First-principles data

formula, system, method, remark, result
bare W(110) slab, "reaction MoCp2H2 → C10H11Mo* + H* (by C-H scission; MoCp2H2 = bis(cyclopentadienyl)dihydridomolybdenum) at a full inhibitor layer of acetic acid (bound by AcOH → C2H3O2* + ½ H2; 7.4 per nm²), less one molecule per cell,, cell footprint 1.48 nm²", r2SCAN+rVV10, -, atoms-in-molecules (AIM) charge of the reacting W atom at the transition state 0.17 e; atoms-in-molecules (AIM) charge of the reacting C atom at the transition state -0.14 e; atoms-in-molecules (AIM) charge of the reacting H atom at the transition state -0.18 e
Mo(110) (clean surface), "Al atom (in CH3Al; bonded to C, and to 4 Mo of the surface) of reacted AlHMe2 (split into CH3Al (on Mo), H (on Mo) and CH3 (on Mo)), adsorption density 0.89 nm⁻²", RPBE ΔSCF on r2SCAN+rVV10 geometries, not checked against measurements; other products may be lower, "core-level Al 2p3/2 binding-energy shift (relative to Al bonded to H and 2 C in gaseous AlHMe2, after adding the adsorbate-free surface's work function) -3.34 eV"
low-density a-InGaZnO4 model with ρ = 5.24 g·cm⁻³, "O atom (of a hydroxyl; neighbours Ga at 1.95 Å (which has 5 O), In at 2.28 Å (6 O); H at 0.964 Å; 0.96 Å from the defect) at interstitial H (charge -1; as a hydroxyl; nearest metals Ga at 2.4 Å, Zn at 2.8 Å, In at 2.9 Å, Ga at 3.0 Å and Ga at 3.2 Å)", r²SCAN, "not checked against measurements; a learned potential made the glass; it may ionize in a larger cell; metals trap two of the electrons, and in HSE06 such forms are almost never as stable as charge +1; includes a lasting rearrangement of the glass; without the cell's charged background, about 0.2 eV higher per unit of positive charge; with the core hole its sign may differ", "O 1s binding energy shift without final-state effects, relative to the O average in the defect-free film 0.44 eV; change in the atom's initial-state O 1s binding energy on introducing the defect 0.57 eV"
rock salt GaN with Hf on 12.5% of the cation sites and compensating vacancies on 4.17% of the cation sites, "stress-free, one quasi-random Ga40Hf6N48 cell", r2SCAN+rVV10, -, mean Bader net atomic charge on hafnium 2.45 e; mean Bader net atomic charge on gallium 1.73 e; mean Bader net atomic charge on nitrogen -1.75 e